Simulation summary

compound  symmetry  method  compression modulus [GPa]
monoclinic Sn<sub>5</sub>O<sub>8</sub>  P2<sub>1</sub>/c  r2SCAN+rVV10  64
monoclinic TiAc<sub>2</sub>O<sub>5</sub>  P2<sub>1</sub>/c  r2SCAN  99
tetragonal AlGaHf<sub>2</sub>  I4<sub>1</sub>md  r2SCAN  127
orthorhombic actinium sulfide (Ac<sub>2</sub>S<sub>3</sub>)  Pnma  r2SCAN  65
cubic Al<sub>3</sub>Dy<sub>5</sub>O<sub>12</sub>  Ia-3d  r2SCAN  164
orthorhombic RuSr<sub>5</sub>O<sub>8</sub>  Pbam  PBEsol  93
hexagonal Ni<sub>2</sub>AsTe<sub>2</sub>  P6<sub>3</sub>/mmc  r2SCAN  32
cubic Ga<sub>2</sub>PtTa<sub>3</sub>C  Fd-3m  r2SCAN  232
tetragonal Zr<sub>4</sub>Sc<sub>4</sub>C<sub>7</sub>  I4/mmm  r2SCAN  175
monoclinic InTlNa<sub>2</sub>S<sub>4</sub>  P2/m  r2SCAN  49
Zn2SiO4-III  Pnma  r2SCAN  87
monoclinic MnCuTeO<sub>6</sub>  C2  r2SCAN+U  130